o-HfO2 in Pca21, no. 29, (Zr_Hf + H_i) complex, charge -1, C1 symmetry, local vibrational mode: the 3rd highest of 3
functional: r²SCAN
Δω_harm (H→D at the defect): -267.9 cm^-1
H/D wavenumber ratio in the harmonic approximation on deuteration of the defect: 1.318

oxidation by aqueous H2O2 of the Si–H bond in SiGeSn modeled as a Si(SiH3)(SnH3)(OH)–H cluster, single-step oxidation in 1 M etchant, 3 extra water molecules treated explicitly
functional: ωB97M-V/SMD//B3LYP-D4
remark: this method missed its lab check; a lower path may exist
gas-phase ΔE_el part of the activation Gibbs energy at 25 °C: 44.2 kJ/mol
implicit solvation term in ΔG‡ (25 °C): 40.1 kJ/mol
zero-point energy contribution to the Gibbs free energy of activation at 25 °C: -2.7 kJ/mol
ΔH‡_thermal (25 °C, excl. ZPE): -0.1 kJ/mol

amorphous phase of In-Ga-Zn-O with 10:1:1 cation stoichiometry, O atom (bonded to 2 In and 1 Ga; to 3 In and 1 Ga without the defect; 2.99 Å from the defect) at interstitial H (charge +1; as a hydroxyl; nearest metals In at 2.8 Å, In at 2.9 Å, In at 2.9 Å, In at 3.0 Å and In at 3.0 Å)
functional: HSE06 on r2SCAN geometries
remark: such values missed their lab check; a learned potential made the glass; includes a lasting rearrangement of the glass
C_Q (e²qQ/h) of ¹⁷O: 2.68 MHz

CH3CH2OH* → CH2CH2OH* + H* on Mo(110) already carrying 8.9 × 10¹⁴ Cl adatoms/cm², slab cell with a surface area of 1.12 nm²
functional: RPBE//rev-vdW-DF2
remark: the layer rearranges into a higher form than its reference, and a lower one may exist
transition-state energy relative to the separately adsorbed products: 0.36 eV
energy of the activated complex relative to the reactant in the gas phase: 2.82 eV

amorphous indium zinc oxide with an atomic In:Zn ratio of 2:1, O atom (bonded to 2 In and 2 Zn; 2.81 Å from the defect) at an O vacancy holding one H (charge -1; as H on metal; the missing O was bonded to 2 In and 2 Zn; nearest metals Zn at 2.1 Å, Zn at 2.2 Å, In at 2.5 Å, In at 2.5 Å and In at 3.2 Å)
functional: r²SCAN
remark: such values missed their lab check; a learned potential made the glass; the structure isn't a minimum in HSE06; it may ionize in a larger cell; metals trap two of the electrons, and in HSE06 such forms are almost never as stable as charge +1; includes a lasting rearrangement of the glass
C_Q (e²qQ/h) of ¹⁷O: 1.43 MHz
EFG asymmetry parameter η: 0.18

splitting of CH3OH* into CH3* and OH* on the Mo5Si3(110) surface with silicon as the outermost layer
functional: harmonic transition-state theory on rev-vdW-DF2
remark: this method missed its lab check on barriers; a structure isn't fully relaxed
log10 of the forward rate constant in s⁻¹ at 200 °C: 5.0
log10 of the forward rate constant in s⁻¹ at 300 °C: 6.6
log10 of the forward rate constant in s⁻¹ at 400 °C: 7.7
300 °C reverse rate constant per site at unit coverages, log10(k/s⁻¹): -6.3
log10 of the reaction probability per incident gas molecule at 300 °C: -5.1

reaction Ru(cymene)(chd)* → Ru(cymene)* + chd* on Ru(10-15) precovered with 5.9 O per nm², 1.69 nm² cell, chd: 1,3-cyclohexadiene, cymene: p-cymene
functional: r2SCAN+rVV10//rev-vdW-DF2
remark: the same calculation in rev-vdW-DF2 missed its lab check on clean surfaces' barriers; the barrier may be far too high, as the path may not begin at the reactant's lowest pose; the layer rearranges into a higher form than its reference, and a lower one may exist; the search may have missed a lower arrangement of the layer
energy of the activated complex relative to the reactant in the gas phase: -3.04 eV
change in transition-state energy from the clean surface, with both energies relative to the gas: 2.83 eV

wurtzite AlN in P63mc, O on N's site next to Si on Al's site, charge +1, spin 1/2, about Cs symmetry, nucleus: Al with 4 N at 1.88 to 1.91 Å, 2.99 Å from the atom with the most spin, mean of 2 alike
functional: HSE
remark: this charge is never the stable one; the isotropic part lacks core polarization
principal ²⁷Al hyperfine coupling of smallest magnitude: 4.12 MHz
²⁷Al principal hyperfine constant A_ii (middle in magnitude): 4.79 MHz
largest-magnitude principal value of the ²⁷Al hyperfine tensor: 7.85 MHz

aqueous cleavage of the Si-O bond of SiF-O at a corner of the prism Si6O9, on the edge between its two triangles, whose other corners bear H (a cluster model of SiO2) by water, microsolvated by 3 additional waters, in pure water, associative channel
functional: r2SCAN-D4/SMD//B3LYP-D4
remark: this method missed its lab check
Gibbs free energy of the third intermediate (adduct) relative to the separated reactants at 25 °C: 53.5 kJ/mol
free energy of the Si–O bond-breaking transition state TS4 relative to the isolated reactants at 25 °C: 56.7 kJ/mol
free energy of the product complex with respect to the isolated reactants at 25 °C: 3.1 kJ/mol

low-density amorphous InGaZnO4 (5.24 g/cm³), mean spectrum of 8 random O atoms, no defects, quench #7, broadening = 1 eV, energy calibrated to expt. ZnO peak
functional: LAK with a full core hole on r2SCAN geometries
remark: such values missed their lab check; a learned potential made the glass
O K-edge onset energy (σ = 0.25 Mb): 532.29 eV
centre of gravity of the oxygen K-edge X-ray absorption spectrum over 528–548 eV: 538.63 eV
O K-edge absorption peak energy (single peak): 535.3 eV

slab model of the antipolar orthorhombic Pbca ZrO2 (001) surface (free-standing, 6 cation layers), Miller indices referred to a 10.1 × 5.3 × 5.1 Å cell, NH substituted for O, 2 per 53 Å² surface cell on each side
functional: r2SCAN+rVV10
remark: not checked against measurements
surface energy γ (mean of both faces, relative to the crystal and free NH3 and H2O at 0 K): 2.71 J/m²
energy above the monoclinic bulk (space group P21/c), with NH3 and H2O referenced to the free molecules at 0 K: 768.9 meV per cation
energy of the uncleaved crystal above the bulk monoclinic phase (space group P21/c): 21.0 meV per cation

W at the coincidence interface of Ir(111) with Ta-terminated WC-type TaN(0001), substituting on the most compressed Ir site, one solute atom per 1.02 nm², matched at 16:13 surface cells, rotated by 13.9°, TaN strained by 2.7% and 2.7%
functional: r²SCAN
remark: not checked against measurements; an idealized interface, with no sites tried inside the TaN
impurity segregation energy with respect to the substitutional position in bulk Ir (negative = attractive): 0.34 eV

the aqueous oxidation of the Si-Si bond of SiF2-Si on an edge of a ten-atom cage cut from silicon and capped with H, as on a (100) face (a cluster model of silicon) by H2O2 with HF, 3 further explicit waters, etchant at 1 mol/L, its parts already together, multistep oxidation
functional: LC-ωPBE-D3(BJ)/SMD//B3LYP-D4
remark: this method missed its lab check
Gibbs free energy of the reactant complex relative to the separated reactants at 25 °C: 30.2 kJ/mol
G(adduct intermediate) − G(separated reactants) at 25 °C: 41.2 kJ/mol
free energy of the second transition state (Si–O bond forming, Si–Si and O–O bonds breaking, hydrogen transfer) with respect to the isolated reactants at 25 °C: 72.2 kJ/mol
free energy of the product complex with respect to the isolated reactants at 25 °C: -503.1 kJ/mol

the reaction CH3OH* + Br* → CH3O* + HBr* on W(110)
functional: RPBE//rev-vdW-DF2
energy barrier measured from the isolated adsorbed reactants: 1.47 eV

Co interstitial in a-Ge2As3Se5, charge state +1, E_F at midgap, averaged over the lowest-energy site of each cell
functional: r2SCAN+rVV10 on r2SCAN geometries
remark: not checked against measurements; a learned potential made the glass; the guest binds to a flaw of the glass in some cells
solution energy relative to bulk Co: 0.16 eV
solution energy relative to a free Co atom: -4.73 eV

C diffusion along the coincidence interface of Rh(111) with TiN(001), matched at 16:11 surface cells, rotated by 4.3°, TiN strained by 2.4% and -0.8%
functional: RPBE
remark: the same calculation in r2SCAN missed its lab check; an idealized interface
activation enthalpy of diffusion in the [-101] direction, including any defect formation enthalpy: 1.24 eV
activation enthalpy of diffusion in the [1-21] direction, including any defect formation enthalpy: 1.24 eV
activation energy in the easiest direction minus the bulk value: -0.30 eV
Q_gb,min − Q_bulk + E_seg: -0.97 eV